HfSeTe, ultrathin sheet, at an in-plane biaxial strain of +2.4%
functional: PBE
work function: 4.89 eV

trigonal Cu2ScGaO4 (space group P-3m1), neutral hydrogen at an interstitial site (H_i), 32 atoms/cell
functional: PBE
calculated gap between filled and empty levels: 0.000 eV

monoclinic ordered Sn0.5Ge0.5Te (space group Cm)
functional: LDA
remark: doubtful
lattice constant a: 7.448 Å

(11-20) WC-type MoN surface (space group P-6m2), film thickness 7.1 Å
functional: PBE
work function: 4.31 eV
expt.: MoN (phase not stated): work function = 5.33 eV (capacitor top electrode material)